First-principles data

Task: estimate the r²SCAN result for CsRb5BaSi8O20 (space group Pm).
Answer: formation energy per atom -2.8 eV per atom

Task: estimate the r²SCAN result for CsCl-type CaPd (space group Pm-3m).
Answer: formation energy per atom -0.7 eV per atom

Q: What does HSE give for monoclinic GeOF2 (space group Cc, #9)?
A: The formation energy per atom is -2.1 eV per atom.

Q: What does HSE give for Zn2InSbO6 (space group R3)?
A: The formation energy per atom is -1.5 eV per atom.

Task: estimate the vdW-DF3-opt2 result for 1T-TaS2 (space group P-3m1).
Answer: formation energy per atom -1.1 eV per atom
Experimentally, TaS2 (hexagonal) has a formation enthalpy of -354 kJ/mol (298 K).

Task: estimate the r²SCAN result for orthorhombic W4Nb3ZrMgLi3O24 (space group Pmm2, #25).
Answer: formation energy per atom -2.7 eV per atom

Task: estimate the r²SCAN result for orthorhombic VBO4 (space group C2221, #20).
Answer: formation energy per atom -2.5 eV per atom

Q: What does r²SCAN+rVV10 give for monoclinic AuAgAs2Te2 (space group P21/c, #14)?
A: The formation energy per atom is 0.0 eV per atom.

Task: estimate the r²SCANh result for rock-salt germanium monosulfide.
Answer: formation energy per atom -0.1 eV per atom
Experiment gives GeS (orthorhombic, Pnma) a formation enthalpy of -69 kJ/mol.

Task: estimate the r²SCAN result for monoclinic Mo3O6F2 (space group P2/m, #10) (no spin).
Answer: formation energy per atom -2.2 eV per atom

Task: estimate the r²SCAN result for cubic NiSrH3 (space group Pm-3m, #221).
Answer: formation energy per atom -0.5 eV per atom

Task: estimate the r²SCAN result for orthorhombic Pd4BaSb4 (space group Cmcm, #63).
Answer: formation energy per atom -0.6 eV per atom